First-principles data

| formula | symmetry | system | theory | result | observed |
|---|---|---|---|---|---|
| ZnIn2Se4 | C2 | - | DFT-PBEsol | lattice constant a 8.018 Å; lattice constant b 11.47 Å; lattice constant c 5.672 Å; density 5.497 g/cm³; mean distance to the nearest neighbour 2.499 Å | ZnIn2Se4 (defect chalcopyrite, I-4): density = 5.44 g/cm³ |
| Li6Mn5O10 (lithium manganese oxide) | P1 | - | PBE+U | lattice constant a 5.169 Å; lattice constant b 5.709 Å; lattice constant c 7.898 Å | - |
| Ga4TeSe2S | Cm | -1.2% biaxial strain in the (001) plane | rev-vdW-DF2 | lattice constant a 10.78 Å; lattice constant b 6.271 Å; lattice constant c 7.696 Å; density 5.210 g/cm³; mean distance to the nearest neighbour 2.531 Å; shortest distance from Se to its first shell of neighbours 2.456 Å | - |
| ordered Sn0.0625Ge0.0625Si0.875 | P-42m | - | DFT-PBEsol | lattice constant a 5.512 Å; lattice constant c 11.02 Å; density 2.900 g/cm³; mean distance to the nearest neighbour 2.373 Å | - |
| TiNbC (titanium niobium carbide) | P3m1 | -0.5% biaxial strain in the (0001) plane | DFT-PBE | lattice constant a 3.071 Å; lattice constant c 4.953 Å; density 6.269 g/cm³; mean distance to the nearest neighbour 2.148 Å; shortest distance from C to its first shell of neighbours 2.131 Å; longest distance from C to its first shell of neighbours 2.183 Å | - |
| ordered Mg0.5Zn0.5O | C2/m | -1% uniaxial strain along [001] | DFT-PBEsol | lattice constant a 9.980 Å; lattice constant b 3.013 Å; lattice constant c 5.135 Å; density 5.316 g/cm³; mean distance to the nearest neighbour 2.101 Å; shortest distance from Zn to its first shell of neighbours 2.110 Å | - |
| rhombohedral Al4C3 | R-3m | +1.5% biaxial strain in the (0001) plane | DFT-PBE | lattice constant a 3.404 Å; lattice constant c 25.01 Å; density 2.857 g/cm³; mean distance to the nearest neighbour 1.985 Å; shortest distance from Al to its first shell of neighbours 1.927 Å; longest distance from Al to its first shell of neighbours 2.164 Å | unstrained Al4C3 (D7_1, R-3m): a = 3.32, c = 24.95 Å; unstrained Al4C3 (R-3m): density = 2.99 g/cm³ (specific gravity) |
| CaCdHg6S8 (calcium cadmium mercury sulfide) | P-42m | at 2 GPa | DFT-PBE | lattice constant a 5.951 Å; lattice constant c 11.93 Å; density 6.340 g/cm³; mean distance to the nearest neighbour 2.566 Å; shortest distance from Ca to its first shell of neighbours 2.683 Å; longest distance from Ca to its first shell of neighbours 2.683 Å | - |
| HfWO5 (hafnium tungsten oxide) | I4mm | at 6 GPa | DFT-PBE | lattice constant a 5.298 Å; lattice constant c 9.322 Å; density 5.614 g/cm³; mean distance to the nearest neighbour 1.856 Å | - |
| Hg2BiBr | R-3m | at 4 GPa | DFT-PBE | lattice constant a 4.192 Å; density 10.21 g/cm³; mean distance to the nearest neighbour 3.022 Å; shortest distance from Hg to its first shell of neighbours 3.001 Å; longest distance from Hg to its first shell of neighbours 3.085 Å; change in volume -10.35 % | - |
| Cu (copper) | Fm-3m | at 8 GPa | DFT-PBEsol | lattice constant a 3.515 Å; density 9.716 g/cm³; mean distance to the nearest neighbour 2.486 Å; shortest distance from Cu to its first shell of neighbours 2.486 Å; longest distance from Cu to its first shell of neighbours 2.486 Å | Cu (Fm-3m) at ambient pressure: density = 8.93 g/cm³ (wire); Cu (cubic, Fm-3m) at ambient pressure: a = 3.61 Å |
| 1T-platinum(IV) selenide | P-3m1 | -0.75% biaxial strain in the (0001) plane | PBE+D3(BJ) | lattice constant a 3.743 Å; lattice constant c 4.868 Å; density 9.924 g/cm³; mean distance to the nearest neighbour 2.520 Å; shortest distance from Pt to its first shell of neighbours 2.520 Å; longest distance from Pt to its first shell of neighbours 2.520 Å | unstrained PtSe2 (CdI2 type, P-3m1): a = 3.73, c = 5.07 Å (X-ray diffraction); unstrained PtSe2 (P-3m1): density = 9.53 g/cm³ |
| EuPd2Ge2 (europium palladium germanide) | P4/nmm | - | DFT-PBE | lattice constant a 4.364 Å; lattice constant c 10.28 Å; density 8.651 g/cm³; mean distance to the nearest neighbour 2.683 Å; shortest distance from Pd to its first shell of neighbours 2.499 Å; longest distance from Pd to its first shell of neighbours 2.556 Å | - |
| InGaSeS | P3m1 | at 3 GPa | PBE+D3(BJ) | lattice constant a 3.738 Å; lattice constant c 15.51 Å; density 5.230 g/cm³; mean distance to the nearest neighbour 2.480 Å; shortest distance from In to its first shell of neighbours 2.493 Å; longest distance from In to its first shell of neighbours 2.587 Å | - |
| Si2CGe | P3m1 | - | DFT-PBE | lattice constant a 3.462 Å; lattice constant c 5.954 Å; density 3.783 g/cm³; mean distance to the nearest neighbour 2.048 Å | - |
| Ge3Sc2Se3Te3 | C2/m | at 1 GPa | DFT-PBE | lattice constant a 12.69 Å; lattice constant b 5.750 Å; lattice constant c 8.091 Å; density 5.441 g/cm³; mean distance to the nearest neighbour 2.776 Å; shortest distance from Te to its first shell of neighbours 2.844 Å | - |
| W2MoN3 (tungsten molybdenum nitride) | Imm2 | Imm2 order with 50% unlike pairs | DFT-r2SCAN | lattice constant a 2.860 Å; lattice constant b 17.28 Å; lattice constant c 4.960 Å; density 13.70 g/cm³; mean distance to the nearest neighbour 2.163 Å | - |
| WFe | Cmmm | +2% uniaxial strain along [001] | DFT-PBEsol | lattice constant a 3.099 Å; lattice constant b 4.184 Å; lattice constant c 4.161 Å; density 14.76 g/cm³; mean distance to the nearest neighbour 2.594 Å; shortest distance from Fe to its first shell of neighbours 2.594 Å | - |
| CuInPI | I212121 | +1.5% biaxial strain in the (100) plane | DFT-PBEsol | lattice constant a 5.635 Å; lattice constant b 6.100 Å; lattice constant c 12.37 Å; density 5.253 g/cm³; mean distance to the nearest neighbour 2.426 Å; shortest distance from I to its first shell of neighbours 2.743 Å | - |
| PtPdNi2Si4 | Pm | -3.6% biaxial strain in the (010) plane | DFT-PBE | lattice constant a 5.209 Å; lattice constant b 3.622 Å; lattice constant c 5.694 Å; density 8.211 g/cm³; mean distance to the nearest neighbour 2.334 Å; shortest distance from Si to its first shell of neighbours 2.274 Å | - |
| Mo2ReS5Se | - | free-standing 2D crystal, -2% uniaxial strain along a shortest lattice vector | DFT-PBEsol | lattice constant a 3.081 Å; lattice constant b 16.73 Å; mean distance to the nearest neighbour 2.382 Å; height between the outermost atoms 3.264 Å; shortest distance from Re to its first shell of neighbours 2.349 Å; longest distance from Re to its first shell of neighbours 2.519 Å | - |
| ordered W0.5Mo0.5N | P3m1 | P3m1 order with 6% unlike pairs | DFT-r2SCAN | lattice constant a 2.848 Å; lattice constant c 23.02 Å; density 12.64 g/cm³; mean distance to the nearest neighbour 2.159 Å | - |
| MgGeO3 | C2/m | -1.5% biaxial strain in the (001) plane | DFT-PBEsol | lattice constant a 10.88 Å; lattice constant b 2.904 Å; lattice constant c 6.518 Å; density 4.828 g/cm³; mean distance to the nearest neighbour 1.860 Å; shortest distance from Ge to its first shell of neighbours 1.731 Å | unstrained MgGeO3 (ilmenite, R-3): density = 4.97 g/cm³ |
| Nb2PtPdSi2 (niobium platinum palladium silicide) | Pmn21 | - | DFT-PBEsol | lattice constant a 3.784 Å; lattice constant b 6.398 Å; lattice constant c 7.378 Å; density 10.11 g/cm³; mean distance to the nearest neighbour 2.487 Å; shortest distance from Nb to its first shell of neighbours 2.660 Å | - |
| NbNCl | Pmn21 | - | r2SCAN+D3(BJ) | lattice constant a 3.114 Å; lattice constant b 7.024 Å; lattice constant c 5.090 Å; density 4.247 g/cm³; mean distance to the nearest neighbour 2.071 Å | - |
| Zn6MoWN8 (zinc molybdenum tungsten nitride) | Pm | +1.5% biaxial strain in the (010) plane | DFT-r2SCAN | lattice constant a 5.390 Å; lattice constant b 6.430 Å; lattice constant c 5.724 Å; density 6.563 g/cm³; mean distance to the nearest neighbour 1.936 Å; shortest distance from W to its first shell of neighbours 1.871 Å | - |
| NdMn5Cu2O12 (neodymium manganese copper oxide) | Immm | - | PBE+U | lattice constant a 7.411 Å; lattice constant b 7.489 Å; lattice constant c 7.569 Å | - |
| HgZnSSe | P3m1 | +1.6% biaxial strain in the (0001) plane | DFT-PBEsol | lattice constant a 4.109 Å; lattice constant c 13.33 Å; density 6.423 g/cm³; mean distance to the nearest neighbour 2.460 Å; shortest distance from Hg to its first shell of neighbours 2.524 Å; longest distance from Hg to its first shell of neighbours 2.636 Å | - |
| LaFe2GeSi | P4/nmm | - | DFT-PBE | lattice constant a 4.018 Å; lattice constant c 10.49 Å | - |
| BaCaNb2O6 | P4/mmm | +0.75% biaxial strain in the (110) plane | DFT-PBEsol | lattice constant a 4.034 Å; lattice constant c 8.116 Å; density 5.775 g/cm³; mean distance to the nearest neighbour 2.171 Å; shortest distance from Ca to its first shell of neighbours 2.799 Å; longest distance from Ca to its first shell of neighbours 2.873 Å | - |
| WMoN2Br2 | P-6m2 | at 10 GPa | PBE+D3(BJ) | lattice constant a 2.973 Å; lattice constant c 10.51 Å; density 9.650 g/cm³; mean distance to the nearest neighbour 2.328 Å; shortest distance from N to its first shell of neighbours 2.064 Å; longest distance from N to its first shell of neighbours 2.290 Å | - |
| wurtzite lithium fluoride | - | +2% biaxial strain in the (0001) plane | DFT-PBEsol | lattice constant a 3.159 Å; lattice constant c 4.637 Å; density 2.149 g/cm³; mean distance to the nearest neighbour 1.875 Å; shortest distance from Li to its first shell of neighbours 1.875 Å; longest distance from Li to its first shell of neighbours 1.886 Å | unstrained LiF (cubic, Fm-3m): density = 2.64 g/cm³ (298 K) |